DFT results

According to r²SCAN+rVV10, the reaction Se-Se + H2O → Se-OH + H-Se of one molecule with one Se-Se bond in As₂Se₃ in the amorphous state (average of 3 typical bonds) (remark: this method missed its lab check on reaction energies; a learned potential made the glass; many such bonds gave no path) has a reaction energy (from the free gas and the empty glass, negative if favourable) of 1.10 eV.